DFT results

According to PBEsol, a neutral Y-on-Ir antisite in intermetallic Y$_2$Ir$_3$Ga (space group P6$_3$/mmc) (36-atom simulation cell) has a density of states within about 0.4 eV of the Fermi energy of 0.632 states/eV per atom.
According to rVV10, an Ag-for-Au substitution (site 4 of 4) in intermetallic Au$_9$CuIn$_2$ (space group P4/mmm) (1-in-18 replacement) has a density of states within about 0.4 eV of the Fermi energy of 0.324 states/eV per atom.
At the PBEsol level, the neutral Sc vacancy (next to 3 As, 2 S and 1 Se) in Sc$_6$As$_3$SeS$_2$ (space group C2/m) (36-atom simulation cell) shows a density of states within about 0.4 eV of the Fermi energy of 0.310 states/eV per atom.
According to r2SCAN, intermetallic ZrPd$_{14}$Sn (space group P4/mmm) has a density of states within about 0.4 eV of the Fermi energy of 0.918 states/eV per atom.
According to HSE03, a neutral Sb-on-Bi antisite in BaZnBiSb (space group C2/m) (32-atom cell) has a density of states within about 0.4 eV of the Fermi energy of 0.173 states/eV per atom.
At the OFR2 level, yttrium scandium antimonide (Y$_3$Sc$_2$Sb$_3$) (space group P6$_3$/mcm) shows a density of states within about 0.4 eV of the Fermi energy of 0.815 states/eV per atom.
At the r²SCAN+SOC level, a Cd substitutional in Cu (1-in-27 replacement) (remark: doubtful) shows a density of states within about 0.4 eV of the Fermi energy of 0.262 states/eV per atom.
According to r2SCAN, intermetallic Fe$_4$RhNi$_3$ (space group Pmma) has a density of states within about 0.4 eV of the Fermi energy of 0.758 states/eV per atom, a spin polarisation in the vicinity of the Fermi level of -55.84 % and a largest atomic spin magnetic moment of 2.939 Bohr magnetons.
At the HSE06 level, a Pb-for-Au substitution in L10 CuAu (space group P4/mmm) (1-in-16 replacement) shows a density of states within about 0.4 eV of the Fermi energy of 0.212 states/eV per atom.
According to HSE06, intermetallic La$_2$Ru$_2$Al (space group C2/c) has a density of states within about 0.4 eV of the Fermi energy of 0.377 states/eV per atom.
At the r2SCAN level, intermetallic TiNb$_2$Mo$_4$Al (space group R-3m) shows a density of states within about 0.4 eV of the Fermi energy of 0.930 states/eV per atom.
At the r2SCAN level, a neutral C vacancy (next to 6 Zr) in Hf3Zr3C2N4 (space group P3m1) (36-atom cell) shows a density of states within about 0.4 eV of the Fermi energy of 0.262 states/eV per atom.
According to SOGGA, Cu3In (space group C2/m) has a density of states within about 0.4 eV of the Fermi energy of 0.286 states/eV per atom.
At the vdW-DF3-opt2 level, a Zr-for-Ti substitution (next to 8 Fe) in intermetallic Ti$_4$Fe$_3$Ni (space group Pmmm) (1-in-16 replacement) shows a density of states within about 0.4 eV of the Fermi energy of 0.839 states/eV per atom.
According to PBEsol, a Sn-for-Si substitution (site 3 of 5) in Ge$_2$Si$_5$C$_5$ (space group P3m1) (1-in-20 replacement) has a density of states within about 0.4 eV of the Fermi energy of 0.130 states/eV per atom.
At the r2SCAN level, a Li-for-Mg substitution (12-fold site) in intermetallic Mg$_2$ScCu (space group C2/m) (1-in-16 replacement) shows a density of states within about 0.4 eV of the Fermi energy of 0.639 states/eV per atom.
At the WC level, ScPtAu (space group I4mm) shows a density of states within about 0.4 eV of the Fermi energy of 0.475 states/eV per atom.
At the r2SCAN level, a Pb-for-Sn substitution in intermetallic MgZr$_6$Sn (space group P-6m2) (1-in-6 replacement) shows a density of states within about 0.4 eV of the Fermi energy of 0.854 states/eV per atom.
According to optB86b-vdW, niobium gallium boride (Nb$_2$GaB) (space group P6$_3$/mmc) has a density of states within about 0.4 eV of the Fermi energy of 0.314 states/eV per atom.
At the r2SCAN level, intermetallic Ba$_3$Ga$_2$Al$_3$ (space group P6$_3$/mmc) shows a density of states within about 0.4 eV of the Fermi energy of 0.405 states/eV per atom.
According to HSE06, a Sn-for-Ge substitution in Cu2Sb-type AlMnGe (25% Sn-doped) has a density of states within about 0.4 eV of the Fermi energy of 0.297 states/eV per atom, a spin polarisation in the vicinity of the Fermi level of -16.72 %, a net magnetic moment of the simulation cell (spin only) of 14.45 Bohr magnetons and a largest atomic spin magnetic moment of 3.905 Bohr magnetons.
At the HSE06 level, the neutral Y vacancy (12-fold site) in yttrium platinum silicide (Y$_2$Pt$_5$Si$_2$) (space group P4/mmm) (36-atom simulation cell) shows a density of states within about 0.4 eV of the Fermi energy of 0.338 states/eV per atom.
At the HSEsol level, Au$_2$AgPt$_3$Mg$_6$Ba$_3$ (space group Fmm2) shows a density of states within about 0.4 eV of the Fermi energy of 0.362 states/eV per atom.
According to HSE06, Ni6In2SnSb (space group P2) has a density of states within about 0.4 eV of the Fermi energy of 0.387 states/eV per atom.
At the r2SCAN level, a neutral Ta vacancy in TiTaNb6 (space group Amm2) (32-atom cell) shows a density of states within about 0.4 eV of the Fermi energy of 1.266 states/eV per atom.
According to PBEsol, Li substituting for Ni in NbFeIrNi (space group Pmmm) (1 in 8) has a density of states within about 0.4 eV of the Fermi energy of 0.649 states/eV per atom, a spin polarisation in the vicinity of the Fermi level of -40.50 %, a net magnetic moment of the simulation cell (spin only) of 12.23 Bohr magnetons and a largest atomic spin magnetic moment of 1.789 Bohr magnetons.
At the BEEF-vdW level, intermetallic La$_4$Pt$_3$Cu (space group Pmm2) shows a density of states within about 0.4 eV of the Fermi energy of 0.841 states/eV per atom.
According to PBEsol, a Sn-for-In substitution (10-fold site) in intermetallic AgIn$_3$ (space group Pm-3m) (1-in-18 replacement) has a density of states within about 0.4 eV of the Fermi energy of 0.390 states/eV per atom.
At the PBEsol level, a Cu-for-Ni substitution (site 3 of 4) in intermetallic PdNi$_7$ (space group R-3m) (14.3% Cu-doped) shows a density of states within about 0.4 eV of the Fermi energy of 1.409 states/eV per atom, a spin polarisation in the vicinity of the Fermi level of -58.59 %, a net magnetic moment of the simulation cell (spin only) of 3.829 Bohr magnetons and a largest atomic spin magnetic moment of 0.715 Bohr magnetons.
According to r²SCAN+SOC, a Bi-for-Si substitution in magnesium palladium silicide (Mg$_2$Pd$_3$Si) (space group R-3m) (1-in-4 replacement) has a density of states within about 0.4 eV of the Fermi energy of 0.272 states/eV per atom.
According to PBEsol, the neutral Al vacancy (7-fold site) in intermetallic LaY$_2$Cu$_2$Al$_7$ (space group C2/m) (36-atom simulation cell) has a density of states within about 0.4 eV of the Fermi energy of 0.465 states/eV per atom.
According to rev-vdW-DF2, scandium tin antimonide (Sc$_{10}$Sn$_3$Sb$_3$) (space group P31m) has a density of states within about 0.4 eV of the Fermi energy of 0.850 states/eV per atom.